Computed values

When GdScO3 (gadolinium scandium oxide) (P3m1, no. 156) is calculated with r2SCAN+rVV10, the hole conductivity effective mass (directional harmonic mean) is 0.972 m0 and the largest atomic spin magnetic moment is 6.740 Bohr magnetons.

We ran DFT (PBEsol) on CaO4ScY (I4mm, no. 107) and found that its hole conductivity effective mass (directional harmonic mean) is 1.341 m0.

We ran DFT (PBEsol) on ZrTiO4 (P-4m2) (on the lattice of GeTiO4) and found that its hole conductivity effective mass (directional harmonic mean) is 1.179 m0.

When Cl3K2Na (I4/mmm, no. 139) (-3% biaxial (001) strain at constant perpendicular cell length) is calculated with DFT (PBE), the hole conductivity effective mass (directional harmonic mean) is 1.786 m0, the ΔE vs. the undeformed cell is 11.12 meV/atom and the ⟨σ_∥⟩ (tension positive) is -1.756 GPa.

We ran AM05 on CsNbO3 (Amm2) and found that its hole conductivity effective mass (directional harmonic mean) is 2.669 m0.

When In5Al3N8 (C2/m) is calculated with SCAN, the hole conductivity effective mass (directional harmonic mean) is 0.687 m0.

When C2FeN2Te2 (C2/m, no. 12) is calculated with DFT-LDA, the hole conductivity effective mass (directional harmonic mean) is 1.408 m0, the G_VRH is 18.93 GPa, the isotropic Young's modulus in the Voigt–Reuss–Hill (VRH) scheme is 48.02 GPa and the Poisson's ratio ν_H in the Hill approximation is 0.268.

We ran AM05 on ZrSiO4 (zirconium orthosilicate) (P2, no. 3) (remark: doubtful) and found that its hole conductivity effective mass (directional harmonic mean) is 2.232 m0.

We ran DFT (PBEsol) on NbS2Se2Tl3 (Fmm2, no. 42) and found that its hole conductivity effective mass (directional harmonic mean) is 0.485 m0.

We ran rev-vdW-DF2 on CsKSnCl6 (F-43m) (-2.4% uniaxial strain along [001]) (remark: doubtful) and found that its hole conductivity effective mass (directional harmonic mean) is 1.458 m0.

We ran PW91 on Li5AgO2S (P4/mmm) and found that its hole conductivity effective mass (directional harmonic mean) is 1.158 m0.

We ran DFT (PBE) on AlCd3GaO8Sn (Cm, no. 8) (remark: doubtful) and found that its hole conductivity effective mass (directional harmonic mean) is 2.552 m0.

When Hf2KO6Y (P4/mmm, no. 123) is calculated with DFT (PBE) (remark: doubtful), the hole conductivity effective mass (directional harmonic mean) is 1.259 m0.

We ran DFT (PBEsol) on NbO5Ta (P2/m, no. 10) ((100) plane strained biaxially by -0.5%) and found that its hole conductivity effective mass (directional harmonic mean) is 1.718 m0, its ΔE vs. the undeformed cell is 0.748 meV/atom and its ⟨σ_∥⟩ (tension positive) is -1.594 GPa.

When NbO8ScSi2 (I-4m2, no. 119) (+3.6% biaxial (001) strain at constant perpendicular cell length) is calculated with RPBE, the hole conductivity effective mass (directional harmonic mean) is 2.330 m0.

When La5O9Y (R3, no. 146) is calculated with DFT (PBEsol) (remark: doubtful), the hole conductivity effective mass (directional harmonic mean) is 1.971 m0.